Calculated properties

crystal	space group	system	functional	remark	formation energy [eV per atom]
ZrNiSi	P63mc	-	PET-OMat-S (machine-learned potential)	-	-0.86
ScNbMnFe	P4₂/mmc	-	MS-PBEl	doubtful	-0.02
Al₄N₃As	Cm	-	WC	doubtful: it includes the strain energy of another functional's geometry	-0.87
MgIn₂CdCl₆	R3	-	DFT (r2SCAN)	-	-1.41
Li₄Tl₂Al₂Se₃S₅	P1	-	DFT-PBEsol	-	-0.91
Mg₄PdAg₂	R3̄m	-	MS2	doubtful: it includes the strain energy of another functional's geometry	-0.29
Cs₃Cu₂Cl₃IBr	I4̄m2	-	hybrid DFT (HSE06)	-	-1.40
Rh₂Pt₇	Fmmm	-	SevenNet-l3i5 (machine-learned potential)	-	-0.03
Ho₄Fe₅Si₃	P4mm	-	DFT-PBE	-	-0.46
Pd₅AuCd₂	I4/mmm	-	DFT (LDA)	doubtful: it includes the strain energy of another functional's geometry	-0.23
Hf₂InGe	P4/mmm	-	RPA@PBEsol	doubtful: it includes the strain energy of another functional's geometry	-0.29
Y₄AsSb₂Se	Imma	Imma order with 46% unlike pairs	DFT (LDA)	doubtful: it includes the strain energy of another functional's geometry	-1.52
BaSrCa₄P₂Bi₂	I4mm	-	DFT-PBEsol	-	-0.98
Ru₄CuRh₃Co₆	Pm	-	SevenNet-l3i5 (machine-learned potential)	-	0.13
Cu₆Ga	R3̄m	-	hybrid DFT (HSE06)	doubtful: it includes the strain energy of another functional's geometry	-0.05
Ca₂YS₃	P3̄m1	-	DFT (LDA)	doubtful: it includes the strain energy of another functional's geometry	-2.31